Formula	Symmetry	System	experiment	Method	Remark	Result
monoclinic Sn₂InCu₃Ag₂	Pm	(100) biaxial strain, ε = -2%	-	GGA-PBE	-	electronic DOS in a window of about ±0.2 eV centered on the Fermi energy 0.362 states/eV per atom; elastic strain energy 3.982 meV atom⁻¹; average of the two in-plane principal stresses (tension taken as positive) -1.558 GPa
tetragonal Al₂CuNi	P4/mmm	(001) biaxial strain, ε = +3.6%	-	GGA-PBE	-	electronic DOS in a window of about ±0.2 eV centered on the Fermi energy 0.265 states/eV per atom; ⟨v_F⟩ 8.814 10⁵ m/s; elastic strain energy 12.99 meV atom⁻¹; average of the two in-plane principal stresses (tension taken as positive) 4.474 GPa
Fe2RhNi	P4/mmm	-	-	GGA-PBE	doubtful	electronic DOS in a window of about ±0.2 eV centered on the Fermi energy 1.030 states/eV per atom; spin polarization near E_F -73.95 %
orthorhombic WZrSi₂	Pmmm	pressurized to 3 GPa	-	GGA-PBEsol	-	electronic DOS in a window of about ±0.2 eV centered on the Fermi energy 0.551 states/eV per atom; ⟨v_F⟩ 5.455 10⁵ m/s
RuCoNiGe6	Imm2	-	-	r²SCAN	-	electronic DOS in a window of about ±0.2 eV centered on the Fermi energy 0.405 states/eV per atom
orthorhombic Cd₃Au₂Ni₃	Pmmm	(001) biaxial strain, ε_∥ = +1.6%, ε_⊥ = 0	-	GGA-PBE	doubtful	electronic DOS in a window of about ±0.2 eV centered on the Fermi energy 0.437 states/eV per atom
calcite-type VBO₃	R-3c	-	-	AM05	-	electronic DOS in a window of about ±0.2 eV centered on the Fermi energy 0.426 states/eV per atom; spin polarization near E_F 100 %; largest atomic spin magnetic moment 1.910 μ_B
orthorhombic HfTa₂Si₆	C222	-	-	GGA-PBE	-	electronic DOS in a window of about ±0.2 eV centered on the Fermi energy 0.216 states/eV per atom
orthorhombic Ga₄NPAs₂	Pmm2	-	-	LDA	-	electronic DOS in a window of about ±0.2 eV centered on the Fermi energy 0.199 states/eV per atom
cubic Pd₂Si	Fm-3m	-	-	LAK	-	electronic DOS in a window of about ±0.2 eV centered on the Fermi energy 0.582 states/eV per atom; ⟨v_F⟩ 5.973 10⁵ m/s
tetragonal MoZrSe₅	I4mm	-	-	GGA-PBE	-	electronic DOS in a window of about ±0.2 eV centered on the Fermi energy 0.643 states/eV per atom
TaNbN2	P3m1	-	-	GGA-PBE	-	electronic DOS in a window of about ±0.2 eV centered on the Fermi energy 0.254 states/eV per atom; ⟨v_F⟩ 3.282 10⁵ m/s
hexagonal NbWS₂Te₂	P-6m2	-	-	r2SCAN+rVV10	-	electronic DOS in a window of about ±0.2 eV centered on the Fermi energy 0.652 states/eV per atom
Pt2CuAl	P4/mmm	-	-	GGA-PBEsol	-	electronic DOS in a window of about ±0.2 eV centered on the Fermi energy 0.188 states/eV per atom; ⟨v_F⟩ 5.950 10⁵ m/s
hexagonal ZnCaGeSb₂	P-6m2	-	-	LDA	-	electronic DOS in a window of about ±0.2 eV centered on the Fermi energy 0.307 states/eV per atom
D022 Al₃Hf	-	-	-	LDA	-	electronic DOS in a window of about ±0.2 eV centered on the Fermi energy 0.327 states/eV per atom; ⟨v_F⟩ 6.331 10⁵ m/s
Ag2Cu2Al	Immm	-	-	r²SCAN	-	electronic DOS in a window of about ±0.2 eV centered on the Fermi energy 0.264 states/eV per atom
orthorhombic MoHf₃N₄	Cmmm	-	-	GGA-PBE	-	electronic DOS in a window of about ±0.2 eV centered on the Fermi energy 0.257 states/eV per atom
FeB-type MnB	-	pressurized to 4.5 GPa	-	r²SCAN	-	electronic DOS in a window of about ±0.2 eV centered on the Fermi energy 0.221 states/eV per atom; spin polarization near E_F -0.59 %; largest atomic spin magnetic moment 2.189 μ_B
tetragonal MoGeSi	I4mm	(001) biaxial strain, ε = -2%	-	GGA-PBE	-	electronic DOS in a window of about ±0.2 eV centered on the Fermi energy 0.165 states/eV per atom; ⟨v_F⟩ 4.373 10⁵ m/s; elastic strain energy 15.80 meV atom⁻¹; average of the two in-plane principal stresses (tension taken as positive) -8.969 GPa
tetragonal PdPtFe₂	P4/mmm	(100) biaxial strain, ε = -2%	-	optB86b-vdW	-	electronic DOS in a window of about ±0.2 eV centered on the Fermi energy 0.648 states/eV per atom; ⟨v_F⟩ 4.066 10⁵ m/s; spin polarization near E_F -50.85 %; largest atomic spin magnetic moment 2.842 μ_B; elastic strain energy 9.942 meV atom⁻¹; average of the two in-plane principal stresses (tension taken as positive) -6.090 GPa
Cu3Sn	Pm-3m	on the lattice of Pt3Sn	-	GGA-PBE	-	electronic DOS in a window of about ±0.2 eV centered on the Fermi energy 0.322 states/eV per atom; ⟨v_F⟩ 10.30 10⁵ m/s
orthorhombic ordered Sn₀.₅Ge₀.₅	Imm2	+3.6% strain along [010], no Poisson relaxation	-	LAK	-	electronic DOS in a window of about ±0.2 eV centered on the Fermi energy 0.045 states/eV per atom
hexagonal BAs	P6₃/mmc	-	-	GGA-PBE	-	electronic DOS in a window of about ±0.2 eV centered on the Fermi energy 0.323 states/eV per atom; ⟨v_F⟩ 11.16 10⁵ m/s; total energy per atom referenced to the zinc-blende (B3) structure 994.9 meV atom⁻¹
Li4AgInPb2	R-3m	-	-	GGA-PBE	-	electronic DOS in a window of about ±0.2 eV centered on the Fermi energy 0.323 states/eV per atom
cubic Ni	Fm-3m	-	shear modulus = 80 GPa, Young's modulus = 214 GPa (cold drawn), C11 = 246.5 GPa (fcc)	GGA-PBEsol	-	electronic DOS in a window of about ±0.2 eV centered on the Fermi energy 1.662 states/eV per atom; ⟨v_F⟩ 2.839 10⁵ m/s; spin polarization near E_F -79.29 %; G_Hill 106.5 GPa; Young's modulus E in the Hill approximation 276.4 GPa; elastic stiffness c11 316.4 GPa
tetragonal SnP	-	(001) biaxial strain, ε = -1%	-	GGA-PBEsol	-	electronic DOS in a window of about ±0.2 eV centered on the Fermi energy 0.250 states/eV per atom; ⟨v_F⟩ 13.38 10⁵ m/s
rock-salt VH	Fm-3m	-	-	GGA-PBEsol	-	electronic DOS in a window of about ±0.2 eV centered on the Fermi energy 0.772 states/eV per atom; ⟨v_F⟩ 3.113 10⁵ m/s
rhombohedral Zr₂Mo₂C₃N	R-3m	-	-	GGA-PBEsol	-	electronic DOS in a window of about ±0.2 eV centered on the Fermi energy 0.371 states/eV per atom
orthorhombic Ni₃CoHf₂Si₄	C222	-3% uniaxial strain parallel to [100]	-	GGA-PBEsol	-	electronic DOS in a window of about ±0.2 eV centered on the Fermi energy 0.584 states/eV per atom; spin polarization near E_F 7.05 %; largest atomic spin magnetic moment 0.304 μ_B; elastic strain energy 9.200 meV atom⁻¹; uniaxial stress (tension positive) -7.704 GPa
hexagonal Be	P6₃/mmc	-	-	LDA	doubtful	electronic DOS in a window of about ±0.2 eV centered on the Fermi energy 0.058 states/eV per atom
W3Re	Immm	-	-	GGA-PBEsol	-	electronic DOS in a window of about ±0.2 eV centered on the Fermi energy 0.639 states/eV per atom; ⟨v_F⟩ 6.264 10⁵ m/s; G_Hill 162.5 GPa; Young's modulus E in the Hill approximation 422.1 GPa; Hill-averaged Poisson ratio 0.299; longitudinal wave velocity of the polycrystalline aggregate 5.351 km s⁻¹